Computed values

Compound	System	Theory	Remark	Result
ruthenium–platinum neutral-atom pair in isolation	lowest electronic state found, relative to the separated-atom limit	scalar-relativistic ωB97M-V	not checked against measurements	interaction energy at a separation of 0.4 Å 7765.1 eV; interaction energy at a separation of 0.45 Å 5389.4 eV; interaction energy at a separation of 0.5 Å 3828.1 eV; interaction energy at a separation of 0.6 Å 2084.0 eV; interaction energy at a separation of 0.7 Å 1200.0 eV; interaction energy at a separation of 0.8 Å 700.2 eV
Ru-doped Σ9 (114)[1-10] symmetric tilt grain boundary in bcc Mo	areal solute density 1.19 atoms/nm²	RPBE	the same calculation in r2SCAN missed its lab check	impurity segregation energy at its preferred segregation site, relative to its preferred site in bulk molybdenum (negative if bound) -1.06 eV
gas-phase dissociative ionization e⁻ + GeHMeCl2 → GeMeCl2⁺ + H + 2 e⁻	-	B2GP-PLYP-D3(BJ)//ωB97X-D3(BJ)	not checked against measurements	0 K thermochemical limit for the reaction 10.98 eV
B19′ CuZr martensite	r²SCAN geometry, a < b < c setting	r2SCAN with spin–orbit coupling	the lattice has imaginary phonons at 295 K in one or more functionals	ρ·λ (constant-MFP model, with ρ taken as 3/Tr σ) 15.4 ×10⁻¹⁶ Ω m²
an isolated pair of neutral Y and Re atoms	lowest electronic state found, head-on collision, by centre-of-mass energy	scalar-relativistic PBE0	not checked against measurements	classical turning point at 300 eV 0.939 Å; classical turning point at 1000 eV 0.702 Å; classical turning point at 3000 eV 0.517 Å
zinc-blende Si0.5Ge0.5	interstitial Zr (Zr_i) diffusion, an ordered alloy, path: the lowest for long-range travel, charge +1	DFT (r2SCAN)	a change of spin could lower the barrier; not checked against measurements	lowest eigenvalue of the saddle-point elastic dipole tensor relative to the orientation-averaged ground state (positive for lattice expansion) -2.1 eV; middle principal value of the elastic dipole difference between the transition state and the orientational average of the ground state, positive for expansion 7.3 eV; largest eigenvalue of ΔPij = Pij(saddle) − ⟨Pij(ground state)⟩ averaged over orientations (positive for lattice expansion) 10.9 eV
a-InGaZnO (In:Ga:Zn = 1:1:4)	H atom (of a hydroxyl; nearest O at 1.011 and 1.57 Å; its O has Zn at 2.01 Å (which has 4 O), Zn at 2.12 Å (4 O), In at 2.14 Å (5 O)) at interstitial H (charge +1; as a hydroxyl; nearest metals Zn at 2.3 Å, Zn at 2.4 Å, Zn at 2.4 Å, In at 2.5 Å and Zn at 2.6 Å)	LAK on r2SCAN geometries	such values missed their lab check, which had only other elements; a learned potential made the glass; includes a lasting rearrangement of the glass	²H quadrupolar coupling constant (C_Q) 0.161 MHz; quadrupole asymmetry parameter η 0.07
anatase-phase TiO2 with 1 Ti replaced by Al and 1 O replaced by F in a cell of 16 formula units	minimum-energy configuration among those sampled, fully optimized, Pm symmetry, axes as in undistorted anatase, ordered a ≤ b	DFT (PBEsol)	the same calculation in PBEsol on the r2SCAN+rVV10 structure missed its lab check	a-axis high-frequency permittivity ε∞ 6.41; ε∞ along b 6.52; ε∞ along c 5.92
H3PO4-assisted hydrolysis of the Si–O bond in Si(OH)3-OAl(OH)2(H2O) (aluminum silicate cluster model) in aqueous solution	associative pathway, 3 additional explicit waters, etchant concentration 1 mol/L	ωB97M-V/C-PCM//B3LYP-D4	this method missed its lab check; includes the metal's uptake of water; the metal may hold too few waters; forms with a further bridge, which can be much lower, were left out	relative Gibbs energy of the pre-reactive complex (25 °C, separated reactants as zero) -13.4 kJ mol⁻¹; ΔG_TS1 relative to the sum of the isolated reactants (Si–O bond making, T = 25 °C) 47.2 kJ mol⁻¹; Gibbs free energy of the first intermediate (adduct) relative to the separated reactants at 25 °C 45.8 kJ mol⁻¹; Gibbs free energy of the second intermediate (adduct) relative to the separated reactants at 25 °C 65.4 kJ mol⁻¹; ΔG‡ for H transfer via TS3 measured from the separated reactants at 25 °C 68.2 kJ mol⁻¹; G(INT3, adduct) − G(separated reactants) at 25 °C 66.4 kJ mol⁻¹
reaction AlCpI* → Al(Cp)* + I* on Al/Rh-terminated RhAl(110)	-	rev-vdW-DF2	this method puts whole depositions too far uphill	reaction energy for separately adsorbed reactants and products -0.58 eV
bond scission of adsorbed CH3CH2C(O)CHCCC that gives CH3CHC(O)CHCCC* and H* on iridium (211)	-	optB88-vdW//rev-vdW-DF2	not checked against measurements	reaction energy for separately adsorbed reactants and products -0.29 eV
initially bare TiN(100), then modified (N replaced by 2 O: 8.4 per nm²)	recoil ejection of O from the surface, O recoil perpendicular to and away from the surface, outermost site, 2 O–Ti surface bonds, cell area 0.71 nm², 0 K	PBEsol on r2SCAN geometries	not checked against measurements	frozen-geometry removal energy E_rem of neutral O 9.69 eV